DFT results

[DFT (r2SCAN)] TaRu2Si (I4/mmm): CIE 1976 lightness = 76, a* value = 0.00, yellowness (b*) = -5, C*ab = 5
[DFT (r2SCAN)] NiMoZr4 (F-43m): volume = 20 Å³ per atom
[r²SCAN+U] NbCoCa2O6 (P2_1/c): pressure coefficient of the band gap dE_g/dP = 10.1 meV/GPa, computed derivative of the band gap with respect to ln V = -1.95 eV, computed direct band gap deformation potential ∂Eg,dir/∂ln V = -2.03 eV, incompressibility K = 193 GPa
[hybrid DFT (HSE06)] Al2MnTeO8 (Cmmm): max. abs. magnetic moment per Mn atom (within atomic spheres) = 2.61 μ_B
[DFT (r2SCAN)] Co3YP2 (Pmmn): elastic shear modulus = 106 GPa, Young's modulus = 266 GPa, Poisson's ratio σ = 0.26, mass density = 7.00 g/cm3, incompressibility K = 183 GPa, universal anisotropic index = 0.16
[r²SCAN+U] Na3Y3MoO8 (C2/m): first-neighbor distance r(Mo–O) = 2.05 angstrom, first-neighbor distance r(Y–O) = 2.25 angstrom, first-neighbor distance r(Na–O) = 2.47 angstrom
[DFT (r2SCAN)] Fr3HSe2O8 (Cm): effective mass of electrons at an angle of 20° to [101] = 0.46 mₑ, effective mass of electrons at an angle of 4° to [10−1] = 0.50 mₑ, me*[010] = 0.53 mₑ
[r²SCAN+U+rVV10] VMnI4 (P2/m): energy above the convex hull = 0.0 meV/atom, mass density = 5.11 g/cm3, ΔHf (incl. SOC) = -0.793 eV per atom
[DFT (r2SCAN)] ScZr5 (P-62m): bare intraband plasma frequency ħω_p = 3.13 eV, minimum Drude plasma frequency over polarization directions = 2.82 eV, lowest plasmon energy = 7.38 eV, −Re(ε)/Im(ε) at a wavelength of 633 nm = 0.06, solar absorptance at zero transmittance = 38 %, daylight transmittance of a 10 nm film = 16 %
[DFT (r2SCAN)] Ba2Pd6SnAs (R-3m): Ba 5d PDOS at EF (states/eV/Ba atom) = 0.34, Pd 4d PDOS at EF (states/eV/Pd atom) = 0.25, Sn 5s PDOS at EF (states/eV/Sn atom) = 0.039, Sn 5p PDOS at EF (states/eV/Sn atom) = 0.90, As 4s PDOS at EF (states/eV/As atom) = 0.091, As 4p PDOS at EF (states/eV/As atom) = 0.25
[DFT (r2SCAN)] CoCeGe3 (I4mm): formation energy from the elements = -0.5 eV per atom
[DFT (r2SCAN)] YPd4Ga8 (I4/mmm): reflectivity for light of wavelength 450 nm = 57 %, reflectivity for light of wavelength 550 nm = 60 %, reflectivity for light of wavelength 633 nm = 63 %, reflectivity for light of wavelength 650 nm = 62 %
[r²SCAN shifted to the HSE06 gap with spin–orbit coupling] BiIrP (P2_1/c): computed absorption onset relative to the band gap = 0.08 eV, energy at which direct absorption first reaches 10 per micrometre = 1.09 eV, α at 589 nm (direct transitions only) = 43 per μm, theoretical maximum power conversion efficiency of a 0.5 μm thick solar cell from direct absorption = 12.2 %
[r²SCAN+U shifted to the HSE06 gap] Cr3LiCs2F12 (R-3m): energy at which direct absorption first reaches 1 per micrometre = 5.01 eV, computed absorption onset relative to the band gap = 0.16 eV, energy at which direct absorption first reaches 10 per micrometre = 8.12 eV, α at 589 nm (direct transitions only) = 0.00 per μm, theoretical maximum power conversion efficiency of a 0.5 μm thick solar cell from direct absorption = 0.0 %
[r²SCAN+rVV10] C10H17Cl4N3V (P-1): V-site Vzz = 5.72 ×10²¹ V/m², EFG asymmetry parameter η at the V site = 0.84, abs(CQ) for V = 7.19 MHz, highest-frequency V NQR line = 1.43 MHz
[DFT (r2SCAN)] Co2MgLa2 (P4/mbm): La 5d PDOS at EF (states/eV/La atom) = 0.56, La 4f PDOS at EF (states/eV/La atom) = 0.070, Co 3d PDOS at EF (states/eV/Co atom) = 0.53
[DFT (r2SCAN)] Heusler InCu2Sm: average partial charge on samarium by Bader partitioning = 1.38 e, average partial charge on copper by Bader partitioning = -0.58 e, average partial charge on indium by Bader partitioning = -0.21 e
[DFT (r2SCAN)] Ag2Pt7Ba3 (R-3m): Ag-site Vzz = -14.3 ×10²¹ V/m², EFG asymmetry parameter η at the Ag site = 0.00
[DFT (r2SCAN)] AlCo2Tb2 (Immm): volume = 19 Å³ per atom
[DFT (r2SCAN)] Ga3AgCa2 (Cm): Ag 4d PDOS per atom integrated over occupied states = 9.8, EF-referenced center of mass of the occupied Ag 4d partial DOS = -5.26 eV, Ga 4s PDOS per atom integrated over occupied states = 1.3, EF-referenced center of mass of the occupied Ga 4s partial DOS = -6.47 eV, Ga 4p PDOS per atom integrated over occupied states = 2.7, EF-referenced center of mass of the occupied Ga 4p partial DOS = -2.54 eV
[DFT (r2SCAN)] AlSc3 (P6_3/mmc) (remark: metallic, and in good metals electrons carry most of the heat): Pugh's ratio B/G = 1.46, speed of sound (longitudinal) = 6.48 km s⁻¹, transverse elastic wave velocity vt = 3.88 km s⁻¹, average elastic wave velocity vm = 4.29 km s⁻¹, Debye temperature TD = 457 K, κph,min = 1.0 W m-1 K-1
[DFT (r2SCAN)] IrRuY4 (P2_1/c): computed energy gap including spin-orbit interaction = 0.00 eV
[DFT (r2SCAN)] NiPt3Al2 (Cmmm): first-neighbor distance r(Pt–Al) = 2.59 angstrom, first-neighbor distance r(Ni–Pt) = 2.64 angstrom
[r²SCAN+rVV10] K2PoCl6 (P2_1/c): K-site Vzz = -0.52 ×10²¹ V/m², EFG asymmetry parameter η at the K site = 0.63, abs(CQ) for K = 0.758 MHz, highest-frequency K NQR line = 0.404 MHz, Po-site Vzz = -3.99 ×10²¹ V/m², EFG asymmetry parameter η at the Po site = 0.21